1. (0001) surface of β-Si3N4 covered with NH2 (6.0 nm⁻²) and NH (6.0 nm⁻²), reaction N-H* + Al(iBu)3 → N-Al(iBu)2* + isobutane (first ligand exchange), 1.50 nm² cell: r2SCAN+rVV10 final-state Al–N bond length (new bond) 1.78 Å